Computed values

- the reaction CH3C(CH2)C(CH2)(CH3)O* → dmbd* + O* on Ru(10-11), dmbd: 2,3-dimethylbutadiene: rev-vdW-DF2 d_TS(C-O), breaking bond 1.99 angstrom, abs(ν_imag) at the TS, rigid slab 352 cm^-1, q_Bader(ads) at the TS -1.09 e, E_ZPE(TS) − E_ZPE(IS) -0.06 eV
- Hf(OMe)4 adsorbed on bare TiN(100), coverage 0.86 per nm², intact: r2SCAN+rVV10 net QTAIM charge of the adsorbate -0.45 e, adsorption-induced work function change -0.60 eV